Calculated properties

Calculations on an ordered monolayer of the thiol C18H38S (R-SH → RS* + ½ H2, R = octadecyl) on clean Cu(111) (packing density 3.64 molecules/nm², 1 per supercell) with optB88-vdW on rev-vdW-DF2 geometries (remark: not checked against measurements; without the metal adatoms that real thiolates bind) yield an average reaction energy per adsorbate (uncoated surface and gas as reference, negative = favourable) of -3.18 eV.

Calculations on an ordered monolayer of the alcohol C12H26O (R-OH → RO* + H*, R = dodecyl, H* on a surface anion) on adsorbate-free monoclinic HfO2(-111) surface (packing density 2.29 molecules/nm², 1 per supercell) with rev-vdW-DF2 (remark: not checked against measurements) yield an average reaction energy per adsorbate (uncoated surface and gas as reference, negative = favourable) of -2.47 eV and an area-normalised energy of reaction between the uncoated substrate and the vapour (negative when exothermic) of -5.7 eV/nm².